{"formula": "lanthanum yttrium phosphide (LaYP2)", "sg": "#123", "xc": "HSE06", "bulk elastic modulus [GPa]": 82}